Computed values

HSE06 run on wurtzite GaN in P63mc, Li on Ga's site next to a vacancy of N, charge 0, spin 1/2, about Cs symmetry, nucleus: Ga with 3 N at 1.89 to 1.90 Å, 3.47 Å from the atom with the most spin (remark: this charge is never the stable one) finished: ⁶⁹Ga quadrupole coupling constant = 84.8 MHz, asymmetry parameter η = 0.07, spin-up minus spin-down electron count in the atom's Voronoi cell = 0.157 electrons, net s-electron spin within the atom's projector augmented-wave sphere = 0.004 electrons, p-orbital spin population in the atom's PAW sphere = 0.039 electrons, d-orbital spin population in the atom's PAW sphere = 0.008 electrons